Simulation summary

hybrid DFT (HSE06) run on AlN, native Al interstitial, charge state 0, total spin 1/2, point group approx. Cs finished: integrated spin density summed over all Al sites = 0.65 electrons, integrated spin density summed over all N sites = 0.35 electrons
DD-PBE0 on HSE06 geometries run on alpha-Al2O3, pair made of H in an interstitial position and a Ge substitutional on Al, spin-1/2 center with charge +1 and roughly C1 symmetry (remark: this charge is never the stable one) finished: integrated spin density summed over all Al sites = 0.01 electrons, integrated spin density summed over all Ge sites = 0.42 electrons, integrated spin density summed over all H sites = 0.01 electrons, integrated spin density summed over all O sites = 0.55 electrons